With r2SCAN meta-GGA, we obtain for Ta4MoCr (space group P4/mmm, #123) a magnetization M of 0.00 μ_B/atom. With r2SCAN meta-GGA, we obtain for CePdGeH (space group P4/nmm, #129) an average Ce Bader charge of 1.61 e, an average Pd Bader charge of -0.57 e, an average Ge Bader charge of -0.37 e and an average H Bader charge of -0.67 e. Calculations on Ti4AuC3 (space group P63/mmc) with r2SCAN meta-GGA yield a Ti 3d projected DOS at the Fermi level (states/eV per Ti atom) of 0.63, an Au 5d projected DOS at the Fermi level (states/eV per Au atom) of 0.10 and a C 2p projected DOS at the Fermi level (states/eV per C atom) of 0.076. With r2SCAN+rVV10, we obtain for Cs2Tl2CaCl6 (space group C2/m, #12) a calculated direct gap Eg,dir with spin-orbit coupling included of 3.99 eV. Calculations on Ba2AgSb (space group Fm-3m) with r2SCAN+rVV10 yield an elastic stiffness C11 of 61.5 GPa, an elastic stiffness C12 of 18.8 GPa and an elastic stiffness C44 of 18.6 GPa. With r2SCAN meta-GGA, we obtain for LaPdAu2 (space group Pmmn, #59) a resistivity–mean free path product along the worst axis of 22.6 ×10⁻¹⁶ Ω m². Calculations on the 121Sb Mössbauer spectrum of Mg2MnSbO6 (space group P21/m, #11) with r2SCAN meta-GGA yield a Sb isomer shift δ (vs. InSb) of 7.90 mm/s, an e²qQ for Sb of -6.80 mm/s, a Vzz(Sb) of 15.5 ×10²¹ V/m² and an asymmetry parameter of the electric field gradient at Sb of 0.62. With r2SCAN meta-GGA, we obtain for BaAgAl2Sn (space group I4mm) a G of 30.3 GPa, a Young's modulus of 76.4 GPa, a Poisson's ratio ν of 0.26, a crystallographic density Dx of 5.55 g/cc, a B of 53.3 GPa and a universal anisotropy of 0.36. With r2SCAN meta-GGA, we obtain for NbVNi3 (space group Cmcm, #63) a V–Ni nearest-neighbor distance of 2.35 angstrom, a dNN(Ni–Ni) of 2.43 angstrom and a Nb–Ni nearest-neighbor distance of 2.47 angstrom. Calculations on NaBa3MoO6 (space group C2/c, #15) with r2SCAN+U yield an atomic volume of 16.4 Å3/atom. Calculations on SiTeSe (space group C2/m, #12) with r2SCAN+rVV10 yield an absorption cross section per particle volume (C_abs/V) for a small sphere immersed in water, 400 to 700 nm of 18 μm²/μm³ and an absorption cross section per particle volume (C_abs/V) for a small sphere immersed in water, 700 to 1350 nm of 4.1 μm²/μm³. With r2SCAN meta-GGA, we obtain for Ba12Rh2Au5 (space group C2/m, #12) a mean Bader atomic volume of barium of 40.0 Å³, a mean Bader atomic volume of rhodium of 41.0 Å³ and a mean Bader atomic volume of gold of 52.8 Å³. Calculations on Y3Zn9Ga2 (space group Immm, #71) with r2SCAN meta-GGA yield an average Y Bader charge of 1.64 e, an average Zn Bader charge of -0.45 e and an average Ga Bader charge of -0.44 e. Calculations on W4Mo5 (space group I4/mmm, #139) with r2SCAN meta-GGA yield a density of states at the Fermi level of 0.44 per eV per atom. With r2SCAN meta-GGA, we obtain for MgHgS2 (space group Pna21, #33) a conduction-band effective mass of 0.23 mₑ. With r2SCAN meta-GGA, we obtain for LaCeOs2P2O2 (space group P4mm, #99) a formation energy per atom of -2.08 eV per atom.